{"formula": "Na2HgBr4", "sg": "Cmmm", "case": "neutral Hg-on-Na antisite, 28-atom cell, from the pure elements", "xc": "MACE-MPA-0 (machine-learned potential)", "formation energy [eV]": 2.98}
{"formula": "ordered In0.625Ga0.375Te0.5Se0.5", "sg": "Cm, monoclinic", "case": "ultrathin sheet, layer number N = 1", "xc": "HSE12s", "calculated band-gap energy [eV]": 1.56}
{"formula": "NbAu2 (0 0 1)", "sg": "Cmcm, orthorhombic", "case": "4.8 Å thick layer", "xc": "DFT-LDA", "electron work function [eV]": 5.06}
{"formula": "Au3Al2 (0001)", "sg": "R-3m, rhombohedral", "case": "10.3 Å thick layer", "xc": "HISS", "electronic DOS in a window of about ±0.2 eV centered on the Fermi energy [states/eV per atom]": 0.292}
{"formula": "PrFe2Si2 (1 0 1)", "sg": "I4/mmm, tetragonal", "case": "3.6 Å thick layer", "xc": "DFT (r2SCAN)", "electronic DOS in a window of about ±0.2 eV centered on the Fermi energy [states/eV per atom]": 0.540, "spin polarization near the Fermi level [%]": 16.85, "max. atomic spin moment ms [μ_B]": 1.644}
{"formula": "ordered YSc0.5Al0.5N2", "sg": "I-4, tetragonal", "case": "neutral Sc_{Y} (site 1 of 2), 40-atom host supercell, chemical potentials taken from the elemental phases", "xc": "OFR2", "remark": "doubtful: it includes the strain energy of another functional's geometry", "formation energy [eV]": -0.22}
{"formula": "C", "sg": "Fd-3m", "case": "(111) surface, 10.3 Å film, hydrogen-capped", "xc": "hybrid DFT (HSE06)", "E_vac − E_VBM [eV]": 4.08}
{"formula": "Ba9In4N", "sg": "P-1, triclinic", "case": "Bi_{In}, substituted fraction x = 1/8", "xc": "HISS", "electronic DOS in a window of about ±0.4 eV centered on the Fermi energy [states/eV per atom]": 0.785}
{"formula": "Ga2NbPO8", "sg": "P-4", "xc": "revTPSS", "electron effective mass m* [m_0]": 1.66}
{"formula": "Mg3In", "sg": "P63/mmc", "case": "neutral Mg vacancy, 24-atom cell", "xc": "DFT (r2SCAN)", "mean outward relaxation of the nearest neighbours around the defect [angstrom]": -0.048, "displacement d_max of the most displaced host atom [angstrom]": 0.132}
{"formula": "Sn2NiF6", "sg": "P-3", "case": "sheet, 1 layer", "xc": "rVV10", "E_vac − E_VBM [eV]": 6.67}
{"formula": "Cs2CaCl2I2", "sg": "I4/mmm, tetragonal", "case": "Br_{I}, substituted fraction x = 1/10", "xc": "TM", "remark": "doubtful: it includes the strain energy of another functional's geometry", "ΔE_sub [eV]": -0.44}
{"formula": "lutetium vanadate (LuVO4)", "sg": "C2/c, monoclinic", "case": "Ga_{V}, substituted fraction x = 1/4", "xc": "vdW-DF-cx", "total spin magnetic moment of the cell [μ_B]": 1.999, "max. atomic spin moment ms [μ_B]": 0.501}
{"formula": "Y2Pd2Au (1 0 0)", "sg": "P4/mbm, tetragonal", "case": "3.7 Å thick layer", "xc": "rMS-RPBEl", "remark": "doubtful: it includes the strain energy of another functional's geometry", "surface energy per unit area [J m-2]": 1.27}
{"formula": "YPd9In2", "sg": "P4/mmm, tetragonal", "case": "neutral Pd_{In}, 24-site supercell", "xc": "DFT (r2SCAN)", "mean outward relaxation of the nearest neighbours around the defect [angstrom]": -0.012, "displacement d_max of the most displaced host atom [angstrom]": 0.023}
{"formula": "ordered In1.5Al0.5NP", "sg": "P3m1, trigonal", "case": "neutral v_{P} (next to 3 Al and 1 In), 32-site supercell", "xc": "MS-B86bl", "electronic DOS in a window of about ±0.4 eV centered on the Fermi energy [states/eV per atom]": 0.128}
{"formula": "Ga3AlIn2Sb3As3", "sg": "P1, triclinic", "xc": "DFT-LDA", "remark": "doubtful: it includes the strain energy of another functional's geometry", "excess enthalpy over a mechanical mixture of Pmm2 GaInSbAs and Pmm2 GaAlSbAs [meV/atom]": 0.886}
{"formula": "Sr2Pt3PdAl4", "sg": "P-4m2, tetragonal", "xc": "DFT (r2SCAN)", "a-axis length [angstrom]": 4.423, "c [angstrom]": 10.10}
{"formula": "ordered Mg0.4Zn0.6S0.4Te0.6 (11-20)", "sg": "R3m, rhombohedral", "case": "8.4 Å thick layer", "xc": "MS-B86bl", "remark": "doubtful: it includes the strain energy of another functional's geometry", "surface energy per unit area [J m-2]": 0.19}
{"formula": "YNiSiN", "sg": "P4/nmm, tetragonal", "xc": "PBEsol+DMFT", "largest screened d-shell local moment in the paramagnetic phase [μ_B]": 0.060, "max. d-shell μ_inst [μ_B]": 0.976, "QP mass enhancement": 1.133}
{"formula": "NiB4", "sg": "R-3m, rhombohedral", "case": "Ga_{B} (7-fold site), substituted fraction x = 1/52", "xc": "HISS", "electronic DOS in a window of about ±0.4 eV centered on the Fermi energy [states/eV per atom]": 0.091}
{"formula": "NaAgF2", "sg": "P63/mmc, hexagonal", "xc": "N12", "median photon energy of the optical transitions [eV]": 9.111}
{"formula": "O′3-type Na3SbCo2O6 (0 1 0)", "case": "4.5 Å thick layer", "xc": "HISS", "remark": "doubtful: the result may owe much to the strain of another method's geometry", "calculated band-gap energy [eV]": 4.02}
{"formula": "D0c Pt3Al", "case": "Ti_{Al}, substituted fraction x = 1/8", "xc": "DFT (r2SCAN)", "ΔE_sub [eV]": -0.85}